Compound & Space group & Case & Method & Remark & r2SCAN adsorption energy of H relative to that of S [eV] \\
\hline
BaPd3Au2 & Cmmm & slab: large & DFT (r2SCAN) & +1.30 eV and +1.42 eV on other faces & 1.64 \\
C15 LaNi2 & Fd-3m & - & DFT (r2SCAN) & +2.59 eV on another face & 2.86 \\